Calculated properties

Within r²SCAN, one impact of a neutral 50 eV Ar atom on Si(100)-(2×1) surface with all dimers doubly occupied by Cl (one per dimer atom) (incident along the normal, on a line that passes 0.51 Å from Cl 1.9 Å above the top and 0.27 Å from Si at the top, slab at 0 K, at the moment of the greatest force on the projectile) (remark: not checked against measurements; one trajectory, not a mean) is found to have a potential energy V (zero for the slab at rest with the projectile far away) of 22.86 eV.
One impact of a neutral 14.3 eV Xe atom on bare Pt(111) surface (incident at 45° from the normal, on a line that passes 1.72 Å from Pt at the top and 1.99 Å from Pt at the top, slab at 0 K, at the moment of the greatest force on the projectile) was studied in r²SCAN (remark: not checked against measurements; one trajectory, not a mean), where its potential energy V (zero for the slab at rest with the projectile far away) equals 3.75 eV.
One impact of a neutral 25 eV Ar atom on amorphous SiO2 with 1.4 free OH per nm² (incident along the normal, aimed at a point 0.1 Å from the highest Si atom, on a line that passes 1.28 Å from O at the top and 1.96 Å from H 0.1 Å above the top, slab at 0 K, at the moment of the greatest force on the projectile) was studied in PBEsol on r²SCAN geometries (remark: not checked against measurements; one trajectory, not a mean; a learned potential made the glass), where its potential energy V (zero for the slab at rest with the projectile far away) equals 11.43 eV.
One impact of a neutral 25 eV Ar atom on bare W(110) (incident along the normal, aimed at a point 0.1 Å from the middle of the widest gap between the top atoms, on a line that passes 1.57 Å from W at the top and 1.73 Å from W at the top, slab at 0 K, at the moment of the greatest force on the projectile) was studied in RPBE on r²SCAN geometries (remark: not checked against measurements; one trajectory, not a mean), where its potential energy V (zero for the slab at rest with the projectile far away) equals 16.25 eV.